Formula, Case, Method, Remark, Result
2H-MoTe2 (P63/mmc) with 12.5% of the Mo atoms replaced by Ta (1.6×10²¹ cm⁻³), "neutral dopants periodically arranged in the layered bulk, cell fixed to the undoped r2SCAN+rVV10 one, spin-orbit interaction omitted", r2SCAN on r2SCAN+rVV10 geometries, not checked against measurements, hole–dopant scattering potential (rms matrix element × cell volume) for states 1.02 Å⁻¹ apart and 0.28 eV from the band edge 49 eV Å³
organosilicate glass (SiCOH) with one methyl group to three Si (modelled as Si30C10O55H30), "one NH3 molecule, at one cell's lowest site, centred 2.63 Å from the nearest atom of the undisturbed glass, closest contact H to O 2.51 Å, at rest", r2SCAN+rVV10, the glass is a bond-switching model, net charge of the molecule from Bader analysis 0.01 e; max. bond length (molecule) 1.021 Å; largest atomic displacement u_max (glass atoms only) 0.24 Å; strain energy stored in the glass 0.02 eV